Simulation summary

| Crystal | Space group | Functional | Separation of the n-type and p-type Fermi-level pinning energies [eV] |
|---|---|---|---|
| gallium antimonate | Cmmm | derived from HSE06, and from the study of doping limits (r²SCAN, against HSE06's band edges) | 1.92 |